Simulation summary

Experiment gives unstrained GaP (cubic, F-43m) a density of 4.138 g/cm³ (300 K). With DFT-PBEsol, we obtain for gallium phosphide (+1% (110) biaxial strain) a theoretical density of 4.105 g cm⁻³, an average distance from each atom to its closest neighbor of 2.360 Å, a minimum first-shell distance around Ga of 2.360 Å, a longest Ga bond length in the first coordination shell of 2.371 Å and a (110) out-of-plane strain of -0.522 %.